the formation of RhCl(CO)* and CO* from RhCl(CO)₂* on the (111) facet of Rh already carrying 7.9 CO* per nm² (1.01 nm² cell) was studied in rev-vdW-DF2, where its Rh-C distance in the transition state (breaking bond) equals 2.90 Å, its magnitude of the transition state's imaginary frequency (rigid slab) equals 81 cm-1, its net Bader charge on the adsorbate in the transition state equals -0.05 e and its zero-point correction to the forward barrier equals -0.03 eV.